Calculated properties

gaseous benzotriazole⁻, doublet, anion of: benzotriazole
functional: ωB97X-D3(BJ)
remark: more diffuse functions might bind the anion more; the ion is at best metastable
shortest N-N bond length: 1.331 Å
longest N-N bond length: 1.392 Å

reduced-density amorphous InGaZnO4 (ρ = 5.53 g cm⁻³), Zn atom (neighbours O at 1.87, 1.94, 1.95 and 2.06 Å; nearest metal Ga at 2.87 Å; 3.35 Å from the defect) at interstitial H (charge 0; as H on metal; nearest metals Zn at 1.8 Å, Zn at 1.8 Å, Zn at 2.5 Å, Zn at 2.6 Å and Ga at 2.8 Å)
functional: LAK on r2SCAN geometries
remark: a learned potential made the glass; the structure isn't a minimum in HSE06; the isotropic part lacks core polarization; this form is never the stable one in HSE06
isotropic ⁶⁷Zn hyperfine coupling: -6.7 MHz
principal ⁶⁷Zn hyperfine value (smallest in size): -4.1 MHz
principal ⁶⁷Zn hyperfine value (middle in size): -7.5 MHz
principal ⁶⁷Zn hyperfine value (largest in size): -8.6 MHz

gaseous Co(CO)2, name: dicarbonylcobalt
functional: B2GP-PLYP-D3(BJ)//ωB97X-D3(BJ)
remark: not checked against measurements; the double hybrid and the other functionals disagree; a ground state's spin is unsure; spin-contaminated
anion vertical detachment energy: -0.36 eV

am-Ga2O3, Ga atom (with a share of the trapped electrons; neighbours O at 1.87, 1.96 and 2.02 Å; nearest metal Ga at 2.63 Å; 1.26 Å from the defect) at an O vacancy (charge 0; the missing O was bonded to 2 Ga; nearest metals Ga at 1.3 Å, Ga at 1.6 Å, Ga at 3.0 Å, Ga at 3.5 Å and Ga at 3.7 Å)
functional: r2SCAN
remark: not checked against measurements; a learned potential made the glass; includes a lasting rearrangement of the glass; with the core hole its sign may differ
initial-state Ga 1s binding-energy shift (relative to its element's mean in the defect-free film): 0.53 eV
initial-state Ga 1s binding-energy shift (relative to the same atom without the defect): 0.54 eV

dissociative electron ionisation of isolated Co(CO)2(NO)(OH2) (products: Co(CO)2(OH2), NO⁺, 2 e⁻)
functional: PBE0-D3(BJ)//ωB97X-D3(BJ)
remark: not checked against measurements
thermochemical threshold energy at 0 K: 11.49 eV

D022 TaGa3, relaxed using the r2SCAN functional
functional: HSE06 + Boltzmann transport with a constant mean free path
remark: the same calculation in r2SCAN missed its lab check; the mean Hall coefficient's sign depends on the scattering that is assumed
ordinary weak-field Hall coefficient at 295 K (negative if electron-like) (field along a): -14.9 ×10⁻¹⁰ m³/C
ordinary weak-field Hall coefficient at 295 K (negative if electron-like) (field along c): 30.1 ×10⁻¹⁰ m³/C
ordinary weak-field Hall coefficient at 295 K (negative if electron-like) (averaged over directions): 0.122 ×10⁻¹⁰ m³/C

α-cristobalite SiO2(101) with 4.9 single silanols per nm², etch step (*O)TiF3 + HF(g) → *OH + TiF4(g) (HF breaking the last Ti-O back bond; once the site has reacted with 2 HF; Ti in place of the reacting Si atom; the site also has a dative bond to *OH), 1.63 nm² cell
functional: HSE06-D3(BJ)//r2SCAN+rVV10
remark: not checked against measurements; a better way to the gas may need less
desorption energy of the gaseous product: 0.56 eV

CCHCHC(a) → CHCHC(a) + C(a) on the ruthenium (10-11) surface
functional: RPBE//rev-vdW-DF2
activation barrier from the adsorbed reactant: 1.38 eV